Computed values

monoclinic Hf$_{0.75}$Zr$_{0.25}$O$_2$, space group P21/c, with Ge substituted on 3.12% of the cation sublattice (cell and ions relaxed to zero stress, single Hf$_{23}$Zr$_8$GeO$_{64}$ SQS cell) was studied in r²SCAN+rVV10, where its CN_eff(Ge) equals 5.7, its average length of bonds to Ge equals 1.934 Å, its CN_eff(Hf) equals 6.7, its average length of bonds to Hf equals 2.124 Å, its CN_eff(Zr) equals 6.7 and its average length of bonds to Zr equals 2.134 Å.
the second transition state in the aqueous oxidation of the Si-H bond of Si(OH)-H on an edge of a ten-atom cage cut from silicon and capped with H, as on a (100) face (a cluster model of silicon) by peracetic acid with HF (3 further explicit waters, etchant at 1 mol/L, its parts already together, multistep oxidation; at this point: H-O forms, Si-H breaks, O-O breaks and 4 H transfers) was studied in B3LYP-D4/C-PCM, where its distance between the central Si and the leaving H equals 1.586 Å and its magnitude of the imaginary wavenumber equals 571 cm-1.
Within DD-r²SCAN + one-dimensional multiphonon theory with HSE06 coupling, O on C's site next to a vacancy of C in 4H-SiC in P63mc (on the hexagonal site of C and the quasi-cubic site of C, net spin 1 μB at charge +3 and 0 μB at charge +2) (remark: one charge is never the lowest (negative U); the pair isn't bound at some charges; the repulsion is overstated; such values missed their lab check badly, and real capture can be far faster) is found to have a σ$_p$ (direct multiphonon, 300 K, q = +2) of 5.6e-20 cm².
Within DFT (r2SCAN), Cu$_3$Sn in #59 (D0a with b < c < a, tensile loading in the [001] direction, remaining five stress components at zero) is found to have a lateral strain normal to both the tensile axis and [100] at 15% elongation of -4.9 %, a lateral strain normal to both the tensile axis and [100] at 16.2% elongation of -5.1 % and a lateral strain normal to both the tensile axis and [100] at 17.5% elongation of -5.3 %.
Within HSE06 on r²SCAN geometries, an O atom (bonded to 1 In and 3 Ga; 3.56 Å from the defect) at an O vacancy holding one H (charge -1; as H on metal; the missing O was bonded to 1 In and 2 Ga; nearest metals Ga at 1.7 Å, Ga at 1.9 Å, In at 2.2 Å, In at 3.2 Å and Ga at 3.5 Å) in amorphous In-Ga-O with In:Ga = 1:2 (remark: such values missed their lab check; a learned potential made the glass; the structure isn't a minimum in HSE06; metals trap two of the electrons, and in HSE06 such forms are almost never as stable as charge +1) is found to have a NQCC C_Q for ¹⁷O of 4.16 MHz.
An O atom (bonded to 1 H at 0.96 Å, 1 Zn at 2.20 Å and 1 In at 2.21 Å; bonded to the added H; 4.7 Å into the amorphous InGaZnO4 from the interface) at a Ga vacancy with added 2 H (charge -1; 2.3 Å into the amorphous InGaZnO4 from the interface) in a stack of amorphous Al$_2$O$_3$ on an amorphous InGaZnO$_4$ substrate was studied in PBEsol ΔSCF on HSE06 geometries (remark: atoms' shifts narrowly missed their lab check; one small model of the interface; includes a wider rearrangement of the stack; an unsure alignment; the passivant doesn't stay bonded at the defect), where its O 1s chemical shift relative to the same atom in the absence of the defect equals 1.54 eV, its initial-state contribution to the O 1s core-level shift relative to the same atom without the defect equals 0.90 eV and its screening part of the defect-induced O 1s core-level shift (same atom, with vs. without the defect) equals 0.64 eV.
Within hybrid DFT (HSE06), a vacancy–Y defect pair (V$_{O}$–Y$_{Zr}$) in monoclinic ZrO$_2$ in #14 (charge 0, spin 1/2, on the O site with 3 Zr at a mean 2.09 Å, about C1 symmetry, nucleus: O with 2 Zr at 2.03 to 2.07 Å and 1 Y at 2.24 Å, 3.67 Å from the atom with the most spin) is found to have an isotropic ¹⁷O hyperfine constant A$_{iso}$ of -6.42 MHz, a ¹⁷O dipolar hyperfine coupling T (A∥ = a$_{iso}$ + 2T) of -1.77 MHz, an oxygen-17 quadrupole coupling constant (QCC) of 1.29 MHz, a quadrupole asymmetry parameter of 0.26, an integrated spin magnetization in the atom's Voronoi volume of 0.028 electrons and a net s-electron spin within the atom's projector augmented-wave sphere of 0.001 electrons.
Within PBEsol on HSE06 geometries, an Y–Y defect pair (Y$_{Hf}$–Y$_{Hf}$) in monoclinic HfO$_2$ (charge -1, spin 1/2, about C1 symmetry, nucleus: O with 1 Hf at 2.09 Å and 2 Y at 2.26 to 2.33 Å, with the most spin) (remark: a lower, rearranged state exists) is found to have an isotropic ¹⁷O hyperfine constant A$_{iso}$ of -18.1 MHz, a ¹⁷O dipolar hyperfine coupling T (A∥ = a$_{iso}$ + 2T) of -75.3 MHz, an oxygen-17 quadrupole coupling constant (QCC) of -8.97 MHz and an integrated spin magnetization in the atom's Voronoi volume of 0.520 electrons.
diffusion of the interstitial O along the coincidence interface of tetragonal MoSi2(110) with Ti(0001) (4:9 surface unit cells, twist angle 0.1°, in-plane strain in Ti of 2.8% and 2.5%) was studied in RPBE (remark: the same calculation in r2SCAN missed its lab check; an idealized interface; the defect probably lies lower away from the interface), where its defect segregation energy with respect to bulk MoSi$_2$ (negative = bound) equals -5.30 eV.
Within rev-vdW-DF2, an ordered monolayer of the amine C12H27N (R-NH2 → RNH2*, R = dodecyl) on bare CoSi2(111), ending in a Si-Co-Si trilayer (4.1 molecules/nm², 2 per cell) (remark: not checked against measurements; not every molecule is bonded to the surface) is found to have a per-molecule reaction energy ΔE$_r$ (from the uncoated surface and gaseous reactant, ΔE$_r$ < 0 favorable) of -1.68 eV and an areal reaction energy ΔE/A (uncoated surface and gas as reference, ΔE < 0 favorable) of -6.9 eV/nm².
gaseous Ni(vtms)(CO)3 (name: tricarbonyl(vinyltrimethylsilane)nickel) was studied in G0W0@ωB97X-D3(BJ)//ωB97X-D3(BJ) (remark: not checked against measurements), where its E$_B$ of occupied level 7 (numbered from the HOMO, degenerate levels grouped) equals 11.2 eV, its E$_B$ of occupied level 8 (numbered from the HOMO, degenerate levels grouped) equals 13.7 eV, its E$_B$ of occupied level 9 (numbered from the HOMO, degenerate levels grouped) equals 14.3 eV, its E$_B$ of occupied level 10 (numbered from the HOMO, degenerate levels grouped) equals 14.6 eV, its E$_B$ of occupied level 11 (numbered from the HOMO, degenerate levels grouped) equals 14.6 eV and its E$_B$ of occupied level 12 (numbered from the HOMO, degenerate levels grouped) equals 14.7 eV.
An H atom (neighbours Zn at 1.67 Å (which has 3 O), In at 2.14 Å (5 O); nearest O at 2.39 and 2.71 Å) at an O vacancy with one H 2.0 Å away (charge 0; as H on metal; the missing O was bonded to 3 In and 1 Zn; the metals nearest to the vacant site are In at 1.9 Å, Ga at 1.9 Å, In at 2.5 Å, In at 3.0 Å and Zn at 3.0 Å) in amorphous In-Ga-Zn-O (In:Ga:Zn = 4:1:1) was studied in LAK on r²SCAN geometries (remark: a learned potential made the glass; the structure isn't a minimum in HSE06; it may ionize in a larger cell; this form is never the stable one in HSE06), where its s-channel spin population in the atom's projector augmented-wave sphere equals 0.023 electrons.
O$_{i}$ migration in Ta$_4$N$_5$ in #87 was studied in r²SCAN+rVV10 on rescaled r²SCAN geometries (remark: not checked against measurements), where its activation barrier for 3D migration neglecting zero-point vibrational energy equals 2.61 eV and its E$_m$ for 3D diffusion (incl. r2SCAN ZPE) equals 2.58 eV.
K at the Ga position in monoclinic Ga$_2$O$_3$ (charge +1, spin 3/2, on the Ga site with 4 O at a mean 1.84 Å, about C1 symmetry, nucleus: O with 2 Ga at 1.98 to 1.99 Å and 1 K at 2.22 Å, with the most spin) was studied in r²SCAN on HSE06 geometries (remark: a lower, rearranged state exists; in a test radical the isotropic part was over 25% off the all-electron value), where its isotropic ¹⁷O hyperfine constant A$_{iso}$ equals -33.6 MHz and its ¹⁷O dipolar hyperfine coupling T (A∥ = a$_{iso}$ + 2T) equals -41.9 MHz.
H-precovered (19.2 nm⁻²), Al-terminated θ-CuAl$_2$(001) with adsorbed HI (simulation cell of 1.46 nm² in the surface plane) was studied in rev-vdW-DF2 (remark: the surface itself rearranges), where its total net Bader charge summed over the adsorbate atoms equals 0.01 e, its ΔΦ$_{ads}$ equals -0.12 eV and its harmonic ν$_{max}$ of the adsorbate equals 2169 cm-1.
Within HISS + transition-state theory with a kT/h prefactor, a Ga dangling bond (backed by three As) near the interface of HfO2 on GaAs(110) (1.0 Å into the GaAs from interface 2, the lower (110) face of GaAs against HfO2, total charge 0, reaction: Ga• + NH3 → Ga-NH2 + H) (remark: one path at one site in one model; the released atom ends up bonded, not free; not checked against measurements) is found to have a log10 of the reverse-reaction rate per second with zero-point vibrational energy correction, 125 °C of -0.4 and a log10 of the reverse-reaction rate per second with zero-point vibrational energy correction, 400 °C of 5.3.
Within r²SCAN+rVV10, the reaction SiH(NMe2)3 → SiH(NMe2)2* + NMe2* (dissociative adsorption) on bare amorphous InGaZnO4 (1.16 nm² cell) (remark: one patch of a glass that a learned potential made; charges from the smooth valence density) is found to have a net charge on the reacting In atom from Bader analysis of the transition state of 1.81 e, a net charge on the reacting O atom from Bader analysis of the transition state of -1.45 e, a net charge on the reacting Si atom from Bader analysis of the transition state of 2.95 e and a net charge on the reacting N atom from Bader analysis of the transition state of -1.21 e.
A substitutional Mo dopant in cubic diamond (C) (lowest formation energy configuration for each q) was studied in DFT (r2SCAN), where its lowest principal value of the defect elastic dipole, q = +1, Fermi energy at the valence-band maximum (expansion positive) equals 35.7 eV, its intermediate principal value of the elastic dipole tensor (positive = expansive) for charge state +1, Fermi level at the VBM equals 35.7 eV and its maximum eigenvalue of the elastic dipole tensor P$_{ij}$ for q = +1 and E$_F$ = E$_{VBM}$ (positive = expansive) equals 50.2 eV.
Within DFT (r2SCAN), an O atom (bonded to 2 In and 1 Ga; 2.71 Å from the defect) at an O vacancy holding one H (charge -1; as H on metal; the missing O was bonded to 4 In; nearest metals In at 2.1 Å, In at 2.2 Å, In at 2.3 Å, In at 2.4 Å and Ga at 2.7 Å) in amorphous In-Ga-O with In:Ga = 2:1 (remark: such values missed their lab check; a learned potential made the glass; it may ionize in a larger cell; metals trap two of the electrons, and in HSE06 such forms are almost never as stable as charge +1) is found to have a NQCC C_Q for ¹⁷O of 5.79 MHz and a η (EFG) of 0.64.
An O atom (bonded to 1 In, 2 Ga and 1 Zn; to 1 In and 2 Ga without the defect; 2.90 Å from the defect) at interstitial H (charge -1; as a hydroxyl; nearest metals Zn at 2.3 Å, Zn at 2.4 Å, Zn at 2.6 Å, Ga at 2.8 Å and Ga at 3.5 Å) in amorphous In-Ga-Zn-O (In:Ga:Zn = 1:2:1) was studied in DFT (r2SCAN) (remark: not checked against measurements; a learned potential made the glass; metals trap two of the electrons, and in HSE06 such forms are almost never as stable as charge +1; includes a lasting rearrangement of the glass; without the cell's charged background, about 0.2 eV higher per unit of positive charge; with the core hole its sign may differ), where its initial-state O 1s binding energy relative to the average for oxygen in the defect-free film equals 0.73 eV and its defect-induced initial-state shift in the O 1s binding energy of the same atom equals 0.61 eV.
Within r²SCAN+rVV10//rev-vdW-DF2, the reaction Rh(MeCp)(chd)(g) + 3 N2H4(g) → Rh(s) + C6H6(g) + 6 HCN(g) + 15/2 H2(g) (chd: 1,3-cyclohexadiene) (remark: this method missed its lab check, putting depositions too far uphill) is found to have a reaction energy (electronic) of 7.96 eV, a reaction free energy at 200 °C with each gas at 1 bar of -1.10 eV, a reaction free energy at 300 °C with each gas at 1 bar of -2.57 eV and a reaction free energy at 400 °C with each gas at 1 bar of -4.05 eV.
heavily V-doped Si$_3$Ge (P-4m2) with 6.25% substitution on the Ge sublattice (7.5×10²⁰ cm⁻³) (periodically doped ordered alloy, neutral impurities, r2SCAN cell parameters from before doping, excluding SOC) was studied in DFT (r2SCAN) (remark: not checked against measurements), where its first moment of the majority-spin V d-derived conduction-band level, measured from the VBM equals 1.22 eV, its bottom of the majority-spin vanadium d band within the conduction band above the valence-band edge equals 0.99 eV, its E$_{top}$ − E$_{VBM}$ of the majority-spin V d resonance in the conduction band equals 1.69 eV, its filling of the majority-spin V d level in the conduction band equals 0.0 % and its localisation on the V atom of the majority-spin V d band in the conduction band equals 46 %.
Within ωB97M-V/C-PCM//B3LYP-D4, the aqueous oxidation of the Si-As bond of SiH2(OH)-AsH2 (a cluster model of arsenic-doped silicon) by H2O2 with HF (3 further explicit waters, etchant at 1 mol/L, its parts already together, multistep oxidation) (remark: this method missed its lab check; no saddle was found, so a constrained structure stands in for it; in ωB97M-V/SMD it lies below a neighboring minimum, so is no barrier from that side) is found to have a G$_{rel}$ of the Si–O bond-forming, H-transfer transition state TS1 (25 °C, zero at separated reactants) of 77.5 kJ mol⁻¹.
a dangling-bond center Ga2In≡As• with added F near the interface of Al$_2$O$_3$-capped In$_{0.5}$Ga$_{0.5}$As(110) (0.6 Å below interface 1 on the In$_{0.5}$Ga$_{0.5}$As side, top Al$_2$O$_3$/In$_{0.5}$Ga$_{0.5}$As(110) interface) was studied in hybrid DFT (HSE06) (remark: one site in one model; the defect moves or rebonds away from this site; the site was built around H, so may be tight; a lower structure may be missing; the passivant doesn't stay bonded at the defect; its depth differs with its charge; not checked against measurements), where its dissociation energy for release of a free F atom, defect charge q = -1 in both initial and final states equals 4.41 eV, its E$_{bind}$(F) (isolated-atom reference, exothermic positive, E$_F$ at midgap of In$_{0.5}$Ga$_{0.5}$As) equals 4.73 eV and its energy gain on capture of a neutral F atom from vacuum (Fermi level at the In$_{0.5}$Ga$_{0.5}$As conduction-band minimum, positive if exothermic) equals 4.99 eV.
A Ni atom (in C3NiO3; bonded to 3 C, and to N of the surface) of the adsorbed product of the step Ni(CO)4 → Ni(CO)3* + CO on (0001)-oriented β-Si$_3$N$_4$ with surface concentrations of 6.0 × 10¹⁴ NH$_2$/cm² and 6.0 × 10¹⁴ NH/cm² (adsorbed at a surface density of 0.67 × 10¹⁴ per cm²) was studied in HSE06 ΔSCF on r²SCAN+rVV10 geometries (remark: not checked against measurements; the product may have lower forms; less sure for a transition metal in a compound), where its Ni 2p3/2 CLS relative to Ni coordinated to 4 C in an isolated Ni(CO)$_4$ molecule equals -3.04 eV.
gaseous C8H20O2Si (SMILES CC(C)(C)[Si](O)(O)C(C)(C)C) (from the C2/c structure with 8 formula units per primitive unit cell) was studied in rev-vdW-DF2, where its net dipole moment equals 0.48 D, its average Si-O bond distance equals 1.670 Å and its average Si-C bond distance equals 1.902 Å.
Within harmonic transition-state theory on optB88-vdW//rev-vdW-DF2, the reaction Ru(C2H5)Cp(CO)2* + O* → Ru(CH3CH)Cp(CO)2* + OH* on Ru(0001) precovered with 5.0 O per nm² (simulation cell of 1.59 nm² in the surface plane) (remark: the same calculation in rev-vdW-DF2 missed its lab check on clean surfaces' barriers; may be too fast, as any rise to the separated fragments isn't counted) is found to have a lg(k$_f$/s⁻¹) at 200 °C, site-normalised, unit coverages of 1.0, a lg(k$_f$/s⁻¹) at 300 °C, site-normalised, unit coverages of 3.0 and a lg(k$_f$/s⁻¹) at 400 °C, site-normalised, unit coverages of 4.5.
O vacancy in the vicinity of the a-HfO$_2$/a-La$_2$O$_3$ interface (0.5 Å into the amorphous HfO2 from interface 1, total charge 0, reaction: the O vacancy + H2 → 2 H on its cations) was studied in DFT (r2SCAN) (remark: one path at one site in one model; may include a change elsewhere in the stack; not checked against measurements), where its final-state energy, E$_{FS}$, with the bare neutral site and H$_2$ in the gas phase as the energy zero equals -1.86 eV.
an O vacancy with added F near the interface of orthorhombic Hf$_{0.5}$Zr$_{0.5}$O$_2$(100) on amorphous SiO$_2$ (located 0.7 Å inside the orthorhombic Hf$_{0.5}$Zr$_{0.5}$O$_2$ layer from interface 1) was studied in hybrid DFT (HSE06) (remark: one site in one model; a lower state of another sort isn't counted; not checked against measurements), where its binding energy (positive if bound) relative to a free F atom (Fermi level at the VBM of orthorhombic Hf0.5Zr0.5O2) equals 2.39 eV and its binding energy (positive if bound) relative to a free F atom (Fermi level at mid-gap of orthorhombic Hf0.5Zr0.5O2) equals 5.17 eV.
Within rev-vdW-DF2, the reaction Al(acac)I2* → Al(acac)I* + I* on Al-terminated NiAl(100) (acac: acetylacetonate) (remark: this method missed its lab check; the barrier may be too low, as DFT didn't follow the whole path) is found to have an activation energy from the adsorbed reactant of 0.31 eV and a transition-state level on the energy profile, with the gas-phase reactant as zero of -3.43 eV.
The etch step H(g) → H (on the site's neighbour Si), with the surface's Si-Si parted (the first reaction of H• near the Ge-Si back bond of (*Ge)(*Si)(*SiCl)GeCl) on (100)-oriented Si$_{0.5}$Ge$_{0.5}$ with a 2×1 surface whose dimer atoms each carry one Cl (near the site: one Si that starts bonded to Si at 2.35, Si at 2.37, Si at 2.38 and Ge at 2.41 Å, 1.22 nm² cell) was studied in r²SCAN+rVV10 (remark: its k-points omit Γ, so the gap may be too wide; one random arrangement of the alloy), where its E$_{HOMO}$ (slab, before reaction, vs. vacuum) equals -6.30 eV and its slab LUMO energy vs. vacuum before the reaction step equals -4.82 eV.
Mn on Si's site at the perfect screw dislocation in Si in Fd-3m (Burgers vector 1/2⟨110⟩, line along ⟨110⟩, core structure: glide set, reconstructed with a double period, one defect per 15.4 Å of line) was studied in DFT (r2SCAN), where its distance between Mn and its closest neighboring atom at the core, charge 0 equals 2.42 Å, its Löwdin atomic charge of Mn at the dislocation core (defect charge state 0) equals 0.85 e, its Hirshfeld-projected atomic moment of manganese at the dislocation core for defect charge 0 equals 3.54 μ_B, its distance of the lowest-energy site from the dislocation core centre, charge state 0 equals 2.6 Å and its excess Voronoi volume, in the undecorated dislocation core, of the lowest-energy site for defect charge 0 equals 4.8 %.